Calculated properties

Task: estimate the DFT (r2SCAN) result for Y3HfFe8 in R3m.
Answer: net spin moment 1.2 Bohr magnetons per atom

Task: estimate the DFT (r2SCAN) result for CePuVN4 in P-1.
Answer: net spin moment 0.7 Bohr magnetons per atom

Q: What does r²SCAN+rVV10 give for Na2CrHf2Te6 in C2/m?
A: The net spin moment is 0.4 Bohr magnetons per atom.

Q: What does r²SCAN+U give for Yb2CoOsO6 in P-1?
A: The net spin moment is 0.0 Bohr magnetons per atom.

Q: What does DFT (r2SCAN) give for RbBa2PtO4 in I4/mmm?
A: The net spin moment is 0.0 Bohr magnetons per atom.

Task: estimate the DFT (r2SCAN) result for LiCuInF6 in P42nm.
Answer: net spin moment 0.0 Bohr magnetons per atom

Q: What does DFT (r2SCAN) give for La6FeSn2 in P-62m?
A: The net spin moment is 0.0 Bohr magnetons per atom.

Q: What does DFT (r2SCAN) give for Mn2Rh5InB2 in P4/mbm?
A: The net spin moment is 0.0 Bohr magnetons per atom.

Q: What does r²SCAN+U give for Ge3MoF9 in Cc?
A: The net spin moment is 0.2 Bohr magnetons per atom.

Task: estimate the DFT (r2SCAN) result for Ti2Co2Au in P4/mbm.
Answer: net spin moment 0.0 Bohr magnetons per atom

Task: estimate the DFT (r2SCAN) result for FrK2CoO2 in I4/mmm.
Answer: net spin moment 0.0 Bohr magnetons per atom

Task: estimate the r²SCAN+U result for TlNiTc2O8 in C2/m.
Answer: net spin moment 0.1 Bohr magnetons per atom

Q: What does DFT (r2SCAN) give for EuNiOSe in P4/nmm?
A: The net spin moment is 1.3 Bohr magnetons per atom.

Q: What does r²SCAN+rVV10 give for K2(O2)Cl2 in P-3m1?
A: The net spin moment is 0.2 Bohr magnetons per atom.

Task: estimate the DFT (r2SCAN) result for Ca2AgO3 in C2/m.
Answer: net spin moment 0.0 Bohr magnetons per atom

Task: estimate the DFT (r2SCAN) result for FeNi14Ru in Amm2.
Answer: net spin moment 0.9 Bohr magnetons per atom

Q: What does DFT (r2SCAN) give for LiMnUS4 in Imma?
A: The net spin moment is 0.9 Bohr magnetons per atom.

Task: estimate the DFT (r2SCAN) result for Yb2LuBiO6 in P21/c.
Answer: net spin moment 0.0 Bohr magnetons per atom

Q: What does r²SCAN+U give for SrCa2CrF8 in Pmmm?
A: The net spin moment is 0.0 Bohr magnetons per atom.

Task: estimate the r²SCAN+rVV10 result for MnInTiTe3 in P21/m.
Answer: net spin moment 0.0 Bohr magnetons per atom

Task: estimate the DFT (r2SCAN) result for Y2NiRh3Ge4 in P-4m2.
Answer: net spin moment 0.0 Bohr magnetons per atom

Task: estimate the r²SCAN+U result for Mn3O4F2 in C2/m.
Answer: net spin moment 0.8 Bohr magnetons per atom

Q: What does DFT (r2SCAN) give for Sr2CeIrO6 in P21/c?
A: The net spin moment is 0.1 Bohr magnetons per atom.

Task: estimate the DFT (r2SCAN) result for Pd5Zn in P-62m.
Answer: net spin moment 0.0 Bohr magnetons per atom

Q: What does DFT (r2SCAN) give for V5W4Pd in P4/mmm?
A: The net spin moment is 0.2 Bohr magnetons per atom.

Task: estimate the DFT (r2SCAN) result for MnCo5Zn6 in Immm.
Answer: net spin moment 0.0 Bohr magnetons per atom

Q: What does DFT (r2SCAN) give for YbPt3 in Pm-3m?
A: The net spin moment is 0.0 Bohr magnetons per atom.

Q: What does DFT (r2SCAN) give for FeCu6Zn5 in Cmmm?
A: The net spin moment is 0.3 Bohr magnetons per atom.

Q: What does DFT (r2SCAN) give for Co2Ni5Pd in Pbam?
A: The net spin moment is 1.0 Bohr magnetons per atom.

Q: What does DFT (r2SCAN) give for Y3Fe2Sn4 in P-1?
A: The net spin moment is 0.0 Bohr magnetons per atom.

Q: What does r²SCAN+U give for K2AgCeBr6 in P21/c?
A: The net spin moment is 0.1 Bohr magnetons per atom.

Q: What does r²SCAN+U+rVV10 give for CsMnPuCl6 in P312?
A: The net spin moment is 0.0 Bohr magnetons per atom.